Simulation summary

## trigonal Hf2(CN2)N2 in P-3m1, no. 164, V(N), 2d site at fractional coordinates 1/3, 2/3, 0.61, in equilibrium with the competing phases the host would decompose into
r2SCAN with HSE06 band edges results
remark: further charges may be stable
formation energy with Fermi level in mid gap: 2.60 eV

## (0001) rhombohedral Ag2PtF6 surface in R-3, no. 148, outermost layer 3 F, subsurface Ag
r2SCAN+rVV10 results
tensile surface stress averaged over directions: 0.0 N/m

## L10 FePt in P4/mmm, dilute Y solute
r²SCAN results
remark: it replaces Fe; with a chemical potential of -0.43 eV for the replaced atom
heat of solution from its element: -1.20 eV

## (201) brannerite-type ZnV2O6 surface in C2/m, no. 12, outermost layer O, subsurface O, from the bulk band edges
r²SCAN results
ionization potential: 8.70 eV

## (011) orthorhombic Y6Co2Ga surface in Immm, no. 71, outermost layer half a layer of Ga, subsurface Y
r²SCAN results
work function: 3.19 eV

## (001) tetragonal CaFe2As2 surface in I4/mmm, no. 139, outermost layer half a layer of Ca, subsurface As
r²SCAN results
tensile surface stress averaged over directions: -0.3 N/m

## (001) tetragonal ordered Cd0.5Zn0.5Se surface in P-4m2, no. 115, outermost layer half a layer of Zn, subsurface Se
r2SCAN+rVV10 results
tensile surface stress averaged over directions: -0.1 N/m

## L10 MnIr in P4/mmm, no. 123, neutral V(Ir), iridium-rich environment
r²SCAN results
defect formation energy: 2.55 eV